Simulation summary

| compound | method | ground-state charge for electron chemical potential at midgap [e] |
|---|---|---|
| H-adatom-decorated Zr_Mo in isolated 1L 2H-MoSe2 | rev-vdW-DF2 | -1 |